First-principles data

compound  symmetry  theory  volume per atom [Å³/atom]
monoclinic Bi2Sb2S3TeSe2  #8  PBE+D3(BJ)  26